{"formula": "SrNi₂Ge₂", "sg": "I4/mmm, no. 139", "xc": "rVV10", "remark": "doubtful: it includes the strain energy of another functional's geometry", "ΔH_f [eV per atom]": -0.5}
{"formula": "IrB", "sg": "Pnma, no. 62", "xc": "OFR2", "remark": "doubtful", "ΔH_f [eV per atom]": -0.2}
{"formula": "Sn₂Ge₈Se₅STe₄", "sg": "Amm2, no. 38", "xc": "DFT-PBEsol", "ΔH_f [eV per atom]": -0.2}
{"formula": "RuPdGaAl", "sg": "F4̄3m, no. 216", "xc": "DFT-HSE06", "ΔH_f [eV per atom]": -0.8}